DFT results

## orthorhombic ordered Hf0.5Zr0.5O2 (space group Cmmm, #65), ε_biax = +1% in the (100) plane
GGA-PBEsol results
lowest optical-branch frequency at the BZ center (negative for an imaginary mode): 106.7 1/cm
direction-averaged lattice contribution to the thermal conductivity at 300 K: 15.49 W m-1 K-1
average lattice thermal conductivity of the isotopically pure crystal at 300 K: 15.62 W m-1 K-1

## scheelite-type CaMoO4 (space group I41/a, #88), +1% biaxial strain in (110), no Poisson relaxation
r²SCAN results
lowest optical-branch frequency at the BZ center (negative for an imaginary mode): 112.5 1/cm